Computed values

[r²SCAN+rVV10] amorphous Si2N2O with NH2, OH and NH surface densities of 1.7, 3.4 and 3.4 nm⁻², respectively, etch step (*N)(*O)2Si(OH) + H2O(g) + H2O(g) → (*O)2Si(OH)2 + *NH + H2O(g) (H2O breaking the Si-N back bond, with a second H2O as the proton's relay), Si site with initial Si-O bond lengths of 1.62, 1.63 and 1.63 Å and Si-N of 1.71 Å, cleavage of the 1.71 Å bond, 1.18 nm² surface cell (remark: its edge-sharing tetrahedra may be unusually reactive; one patch of a glass that a learned potential made; one site of one small amorphous model; the surface is metastable, as it has a lower form): product Si-O bond length (new bond) = 1.65 Å, product N-H bond length (new bond) = 1.01 Å
[r²SCAN+rVV10] amorphous Si3N4 with 4.3 NH2 and 4.3 NH per nm², etch step (*N)2(*NH)Si(OH) + H2O(g) → (*N)(*NH)Si(OH)2 + *NH (H2O breaking the Si-N back bond (to *N)), at the Si that starts bonded to O at 1.64, N at 1.71, N at 1.79 and N at 1.86 Å, whose 1.86 Å bond breaks, 1.16 nm² cell (remark: its edge-sharing tetrahedra may be unusually reactive; one patch of a glass that a learned potential made; one site of one small amorphous model; the surface is metastable, as it has a lower form): product Si-O bond length (new bond) = 1.64 Å, product N-H bond length (new bond) = 1.02 Å